crystal & system & functional & remark & result \\
\hline
non-crystalline SiO2 with 4.1 surface OH groups per square nanometer & reaction O-H* + SiMe3(NHSiMe3) → O-SiMe3* + SiMe3(NH2) (SiMe3(NHSiMe3) = hexamethyldisilazane), slab cell with a surface area of 1.45 nm² & HSE06-D3(BJ)//r²SCAN+rVV10 & r2SCAN+rVV10 missed its lab check on barriers; one patch of a glass that a learned potential made; the reference surface relaxed to a lower form; the slab has a lower form & activation energy Ea referenced to the adsorbed state 0.60 eV; transition-state level, with the zero of energy at the separated reactants -0.66 eV; largest step barrier relative to a minimum on the path 0.65 eV \\
H-terminated Si(001)-(2×1) except at the reaction site & reaction SiCl2(g) → SiCl2* (addition to dangling bonds; the Si atom bridges the two sites) at the two atoms of one dimer (bare Si and bare Si), lateral cell area of 2.36 nm² & HSE06-D3(BJ)//r²SCAN+rVV10 with a ωB97M-V cluster correction & r2SCAN+rVV10 missed its lab check on barriers; a lower path may exist & Ea (relative to the adsorbed state) 1.08 eV; ΔE‡ measured from the infinitely separated reactants -1.01 eV; reverse barrier height Eb,rev 1.49 eV \\
β-Si3N4(0001) bearing 6.0 NH2 groups and 6.0 NH groups per nm² & reaction N-H* + SiH(NMe2)3 → N-SiH(NMe2)2* + HNMe2 (first ligand exchange), lateral cell area of 1.50 nm² & ωB97M-V//r²SCAN+rVV10 & r2SCAN+rVV10 missed its lab check on barriers & Ea (relative to the adsorbed state) 1.58 eV; ΔE‡ measured from the infinitely separated reactants 0.91 eV; reverse reaction barrier relative to the adsorbed product state 1.85 eV; overall energy barrier including desorption (largest rise from any state to a later one) 1.58 eV \\
otherwise clean Ge(001) surface in its 2×1 reconstruction under −1.5% in-plane strain & reaction SiH2* → SiH* + H* (decomposition of an adsorbed fragment; the group's H moves to a surface Ge atom that is two bonds from its site) bridging the two atoms of one dimer (Ge and Ge), lateral cell area of 2.48 nm² & HSE06-D3(BJ)//r²SCAN+rVV10 & r2SCAN+rVV10 missed its lab check on barriers & barrier height 1.45 eV; reverse barrier height Eb,rev 1.12 eV \\
aminated (001) surface of monoclinic HfO2 with bridging NH2 and OH densities of 3.8 and 3.8 nm⁻², respectively & reaction NH2* + aniline → NHPh* + NH3, slab cell with a surface area of 1.06 nm² & r²SCAN+rVV10 & this method missed its lab check on barriers; the slab has a lower form & activation energy Ea referenced to the adsorbed state 0.89 eV; transition-state level, with the zero of energy at the separated reactants -0.13 eV \\